{"formula": "Pd3Ta", "sg": "P2_1/m, monoclinic", "xc": "hybrid DFT (HSE06)", "calculated band gap [eV]": 0.00}
{"formula": "Hf4InN3", "sg": "P6_3/mmc, hexagonal", "case": "neutral In(Hf) (6-fold site), 48 atoms/cell", "xc": "OFR2", "density of states within about 0.4 eV of the Fermi level [states/eV per atom]": 0.234}
{"formula": "Ag3Al", "sg": "C2/c", "case": "(001) surface, 11.7 Å film", "xc": "hybrid DFT (HSE06)", "density of states within about 0.2 eV of the Fermi level [states/eV per atom]": 0.251}
{"formula": "vysotskite (PdS)", "sg": "P4_2/m, tetragonal", "case": "Al(Pd) (site 3 of 3), 1 in every 16 substituted", "xc": "DFT (r2SCAN)", "substitution energy [eV]": -0.94}
{"formula": "AuAg4Al", "sg": "Cmmm", "xc": "mBEEF", "density of states within about 0.2 eV of the Fermi level [states/eV per atom]": 0.266}
{"formula": "AgNO3", "sg": "R-3c", "case": "Hg substituting for Ag, 1 in 6", "xc": "DFT (LDA)", "remark": "doubtful: it includes the strain energy of another functional's geometry", "substitution energy [eV]": 0.78}
{"formula": "AgPd2Sn", "sg": "P4/mmm, tetragonal", "case": "neutral V(Ag), 32 atoms/cell", "xc": "DFT-PBEsol", "mean outward shift of the defect site's first shell of neighbours [Å]": -0.048, "largest shift of a host atom [Å]": 0.103}
{"formula": "ordered GeS0.5Se0.25Te0.25(11-20) slab", "sg": "R3m, rhombohedral", "case": "5.9 Å thick", "xc": "HSEsol", "electron affinity [eV]": 4.12}